Simulation summary

According to r2SCAN, a chlorine dopant on a selenium site in 2H-tungsten diselenide (polytype 2H, measured unit-cell dimensions, charge q = +1) (remark: such values missed their lab check, which had only other elements) has a W 4f ΔBE (initial state, defective minus perfect crystal, 3-atom average at 2.5 Å from the defect center) of 0.66 eV, an initial-state ΔBE(Se 3d) vs. defect-free crystal (single atom at r = 3.2 Å from defect center) of 0.46 eV, a Se 3d ΔBE (initial state, defective minus perfect crystal, 6-atom average at 3.3 Å from the defect center) of 0.39 eV, a Se 3d ΔBE (initial state, defective minus perfect crystal, 3-atom average at 3.8 Å from the defect center) of 0.17 eV, a W 4f ΔBE (initial state, defective minus perfect crystal, 2-atom average at 4.1 Å from the defect center) of 0.38 eV and a Se 3d ΔBE (initial state, defective minus perfect crystal, 4-atom average at 4.6 Å from the defect center) of 0.44 eV. According to r2SCAN, the complex formed by a carbon dopant on a sulfur site and hydrogen in an interstitial position in 2H-tungsten disulfide (#194) (polytype 2H, measured unit-cell dimensions, charge q = -1) (remark: such values missed their lab check, which had only other elements) has a W 4f ΔBE (initial state, defective minus perfect crystal, 3-atom average at 2.5 Å from the defect center) of -0.75 eV, a S 2p ΔBE (initial state, defective minus perfect crystal, 6-atom average at 3.1 Å from the defect center) of -0.51 eV, an initial-state ΔBE(S 2p) vs. defect-free crystal (single atom at r = 3.3 Å from defect center) of -0.58 eV, an initial-state ΔBE(S 2p) vs. defect-free crystal (single atom at r = 3.4 Å from defect center) of -0.17 eV, a S 2p ΔBE (initial state, defective minus perfect crystal, 2-atom average at 3.5 Å from the defect center) of -0.17 eV and an initial-state ΔBE(W 4f) vs. defect-free crystal (single atom at r = 4.0 Å from defect center) of -0.47 eV.